According to HSE06, Mn_{Al} in w-aluminum nitride (charge 0, spin 2, about C3v symmetry, nucleus: Al with 4 N at 1.89 to 1.90 Å, 3.06 Å from the atom with the most spin, mean of 3 alike) (remark: the isotropic part lacks core polarization) has a ²⁷Al isotropic hyperfine coupling constant of 1.62 MHz and a ²⁷Al dipolar hyperfine coupling b (A∥ = a_iso + 2b) of 0.69 MHz.